DFT results

N2H4 adsorbed on bare monoclinic HfO2(001), coverage 0.95 per nm², intact
functional: r²SCAN+rVV10
remark: the surface is metastable, as it has a lower form
closest bonding distance of adsorbate N to surface Hf: 2.34 Å
N-H(ads)···O hydrogen bond length (shortest, H···O): 2.10 Å
largest change in N-H bond length on adsorption: 0.010 Å
maximum change in N–N bond length upon adsorption: -0.004 Å